Calculated properties

| formula | case | method | remark | Zn 2p core-level binding energy shift relative to the Zn average in the defect-free film [eV] |
|---|---|---|---|---|
| a-InGaZnO₄ (cooling rate 3 K/ps) | Zn atom (neighbours O at 2.00, 2.03, 2.05 and 2.23 Å; H at 1.79 Å; nearest metal In at 2.93 Å; 1.79 Å from the defect) at interstitial H (charge -1; as H on metal; nearest metals Zn at 1.8 Å, In at 1.9 Å, Zn at 2.5 Å, In at 3.4 Å and Zn at 3.5 Å) | r2SCAN ΔSCF | not checked against measurements; a learned potential made the glass; usually not the lowest form at this charge; includes a lasting rearrangement of the glass; without the cell's charged background, about 0.2 eV higher per unit of positive charge | 0.12 |